First-principles data

compound	symmetry	theory	remark	mixing enthalpy with respect to R-3m MnCo4In3 and R-3m MnCo4Al3 [meV per atom]
Mn2Co8Al5In	P2/m	HISS	doubtful: it includes the strain energy of another functional's geometry	16.34